Compound & Space group & Theory & Volume per atom [Å³ per atom] \\
\hline
Ba3SrO4 & Pm-3m & HSE & 20.2 \\